{"compound": "β-Ge3N4", "system": "neutral V_N (site 1 of 2), 28 atoms per supercell", "method": "DFT (PBE)", "mean radial displacement of the defect's first coordination shell (positive outward) [Å]": -0.095, "largest atomic shift in the host crystal [Å]": 0.118}
{"compound": "Al2GaInN4", "space_group": "I-4", "system": "(100) facet, 9.0 Å slab", "method": "PBE0@PBE", "calculated band gap [eV]": 2.20}